Task: estimate the Stillinger-Weber (force field) result for CdHg4SSe4 (I-4m2).
Answer: volume 27.4 Å³ per atom

Q: What does PBE0 give for a neutral Ga vacancy (site 5 of 8) in Ga8PAs4Sb3 (Cm) (32-atom cell) (remark: doubtful: the step to a band edge, which was taken from another method's bands, may not hold here)?
A: The calculated gap between filled and empty levels is 0.000 eV.

Task: estimate the AM05 result for a cubic intermetallic Ti2WAl(110) slab (Fm-3m) (8.9 Å film) (remark: doubtful: it includes the strain energy of another functional's geometry).
Answer: surface energy 2.47 J/m²

Q: What does HSE06 give for YTlSeTe (P-6m2)?
A: The mean electron mass is 0.39 electron masses.

Task: estimate the PBEsol result for manganese-site palladium in rhombohedral intermetallic MnGa4 (R-3m) (1 in 6).
Answer: substitution energy 1.24 eV

Q: What does LDA give for Ca substituting for Sb (3-fold site) in Sb2AsS2 (C2/m) (1 in 12)?
A: The calculated widest gap near the Fermi level is 0.209 eV and the calculated gap between filled and empty levels is 0.000 eV.

Task: estimate the GFN1-xTB (tight binding) result for a neutral silicon monovacancy (site 7 of 7) in monoclinic SnSi7C2 (Cm) (30-atom cell).
Answer: density of states within about 0.4 eV of the Fermi level 0.248 states/eV per atom

Q: What does r2SCAN give for indium-site zinc (10-fold site) in hexagonal intermetallic BaIr2In9 (P6/mmm) (1 in 18)?
A: The density of states within about 0.4 eV of the Fermi level is 0.205 states/eV per atom.

Task: estimate the r2SCAN+rVV10 result for the (10-10) surface of Mn6Ge2P (P-62m) (16.4 Å film).
Answer: work function 4.35 eV

Q: What does DSH give for silicon-site lead in trigonal Mg2SiO4 (P-3m1) (1 in 4)?
A: The calculated widest gap near the Fermi level is 6.154 eV and the calculated gap between filled and empty levels is 6.154 eV.
In the lab, undoped Mg2SiO4 (forsterite, olivine, Pnma) shows a band gap of 8.8 eV (approximate).

Task: estimate the rev-vdW-DF2 result for triclinic Y6S3Te2Se4 (P1).
Answer: energy of formation -1.85 eV per atom

Q: What does HSE06 give for platinum-site gallium in trigonal intermetallic Pt2NiCu9 (P-3m1) (1 in 6)?
A: The substitution energy is -0.38 eV.